Computed values

Q: What does r2SCAN meta-GGA give for a Cl-for-S substitution (Cl_S) (site 4 of 4) in GaIn₃S₄Te₂ in Cm (on 1 of 12 sublattice sites)?
A: The substitution energy is 0.03 eV.

Q: What does MACE-MPA-0 (machine-learned potential) give for an Al-for-B substitution (Al_B) (3-fold site) in B₄Ti₃ in C2/m (on 1 of 20 sublattice sites)?
A: The substitution energy is 4.25 eV.

Task: estimate the PET-OMat-S+D3(BJ) (machine-learned potential) result for In substituting for Hg in CdHgTe2 in P3121 (1 in 9).
Answer: substitution energy -0.21 eV

Q: What does DFT (PBEsol) give for a Cd-for-Mg substitution (Cd_Mg) in Mg₂Pd₈Zn in Cmmm (on 1 of 6 sublattice sites)?
A: The substitution energy is 0.81 eV.

Q: What does DFT (PBEsol) give for an Al-for-Fe substitution (Al_Fe) in Fe₂Ge₂Y in I4/mmm (on 1 of 10 sublattice sites)?
A: The substitution energy is 0.28 eV.

Task: estimate the DFT (PBEsol) result for a Ni-for-Pd substitution (Ni_Pd) in La₂PbPd₂ in P4/mbm (on 1 of 12 sublattice sites).
Answer: substitution energy 1.00 eV

Q: What does r2SCAN meta-GGA give for an Au-for-Si substitution (Au_Si) (site 2 of 2) in silicon(IV) oxide (SiO₂) in P2₁2₁2₁ (on 1 of 16 sublattice sites)?
A: The substitution energy is 12.45 eV.

Q: What does r2SCAN meta-GGA give for Nb substituting for Ti in C15 TiCo2 in Fd-3m (1 in 8)?
A: The substitution energy is 0.48 eV.

Task: estimate the r2SCAN meta-GGA result for Sn substituting for In (10-fold site) in Au6AgIn2Sb in Cm (1 in 6).
Answer: substitution energy 0.44 eV

Task: estimate the r2SCAN+SOC result for a Pt-for-Si substitution (Pt_Si) in stannite-type Cu₂HgSiTe₄ (on 1 of 5 sublattice sites).
Answer: substitution energy 0.49 eV

Task: estimate the DFT (PBEsol) result for a Sn-for-Sb substitution (Sn_Sb) (site 3 of 3) in CuPd₃Sb₄Sr₂ in P4̄m2 (on 1 of 16 sublattice sites).
Answer: substitution energy 0.34 eV

Task: estimate the r2SCAN-L result for a Hg-for-In substitution (Hg_In) in In₂MnTi₆ in P6̄2m (on 1 of 6 sublattice sites) (remark: doubtful: it includes the strain energy of another functional's geometry).
Answer: substitution energy 0.63 eV

Q: What does r2SCAN meta-GGA give for a Co-for-Ni substitution (Co_Ni) (6-fold site) in Ge₆Ni₇Ti₄ in Im3̄m (on 1 of 14 sublattice sites)?
A: The substitution energy is 0.01 eV.

Q: What does r2SCAN meta-GGA give for Ba substituting for K in KH3O2 in P21/c (1 in 8)?
A: The substitution energy is 0.88 eV.

Task: estimate the HSE06 hybrid DFT result for a Cu-for-Zn substitution (Cu_Zn) in Au₂Ba₃P₄Zn₂ in P3̄m1 (on 1 of 8 sublattice sites).
Answer: substitution energy 0.47 eV

Task: estimate the r2SCAN meta-GGA result for a Br-for-Se substitution (Br_Se) in Ag₂NaSe₂Tl in P3̄m1 (on 1 of 18 sublattice sites) (remark: doubtful).
Answer: substitution energy 0.15 eV

Task: estimate the r2SCAN meta-GGA result for a W-for-Zr substitution (W_Zr) in HfN₂Zr in P6̄m2 (on 1 of 9 sublattice sites).
Answer: substitution energy 3.59 eV

Task: estimate the SevenNet-0+D3(BJ) (machine-learned potential) result for a Pb-for-Sb substitution (Pb_Sb) (3-fold site) in stibnite diantimony trisulfide in Pnma (on 1 of 16 sublattice sites).
Answer: substitution energy -0.40 eV

Q: What does r2SCAN meta-GGA give for Rh substituting for Ti in anatase TiO2 in I41/amd (1 in 10)?
A: The substitution energy is 8.73 eV.

Task: estimate the r2SCAN+rVV10 result for a W-for-Ta substitution (W_Ta) in tantalum disulphide (TaS₂) in R3̄m (on 1 of 8 sublattice sites).
Answer: substitution energy 1.87 eV

Q: What does DFT (PBEsol) give for a Si-for-Bi substitution (Si_Bi) (site 2 of 2) in Bi₂IrLiO₆ in R3 (on 1 of 6 sublattice sites)?
A: The substitution energy is -2.19 eV.

Q: What does DFT (PBEsol) give for an Au-for-Pt substitution (Au_Pt) in O₆Pt₂RhZn in Cmmm (on 1 of 6 sublattice sites) (remark: doubtful: two programs disagree under PBEsol)?
A: The substitution energy is 1.87 eV.

Q: What does r2SCAN meta-GGA give for a Cu-for-Co substitution (Cu_Co) in CoFeMn₂N₄ in I4̄ (on 1 of 4 sublattice sites)?
A: The substitution energy is 0.75 eV.

Q: What does r2SCAN+D3(BJ)-ATM+SOC give for Nb substituting for Ti in Ti3AlC in Pm-3m (1 in 24)?
A: The substitution energy is 0.69 eV.

Task: estimate the HSE06 hybrid DFT result for a Sb-for-Te substitution (Sb_Te) in AuRbTe in P6₃/mmc (on 1 of 8 sublattice sites) (remark: doubtful: it includes the strain energy of another functional's geometry).
Answer: substitution energy 0.95 eV

Q: What does rev-vdW-DF2 give for a Co-for-W substitution (Co_W) in hexagonal tungsten mononitride in P6̄m2 (on 1 of 18 sublattice sites) (remark: doubtful: it includes the strain energy of another functional's geometry)?
A: The substitution energy is -0.99 eV.

Q: What does r2SCAN+SOC give for a N-for-C substitution (N_C) (site 4 of 4) in C₈Ta₇V in P1̄ (on 1 of 16 sublattice sites) (remark: doubtful: it includes the strain energy of another functional's geometry)?
A: The substitution energy is -1.09 eV.

Task: estimate the SG4 result for B substituting for C in HfNb3CN2 in C2 (1 in 5) (remark: doubtful: it includes the strain energy of another functional's geometry).
Answer: substitution energy 0.59 eV

Q: What does MACE-MPA-0 (machine-learned potential) give for a Ca-for-Fe substitution (Ca_Fe) in iron disilicide (FeSi₂) in P4/mmm (on 1 of 8 sublattice sites)?
A: The substitution energy is 4.61 eV.

Task: estimate the r2SCAN+rVV10 result for a Zn-for-Cu substitution (Zn_Cu) in CoCuIn₂ in P4/mmm (on 1 of 8 sublattice sites).
Answer: substitution energy 0.38 eV

Q: What does r2SCAN meta-GGA give for a P-for-N substitution (P_N) in NSnZr₃ in Cmcm (on 1 of 6 sublattice sites)?
A: The substitution energy is 1.24 eV.

Task: estimate the PET-OMat-S (machine-learned potential) result for As substituting for Bi in tetradymite-type Bi2Te2Se in R-3m (1 in 14) (remark: doubtful: it includes the strain energy of another functional's geometry).
Answer: substitution energy 0.66 eV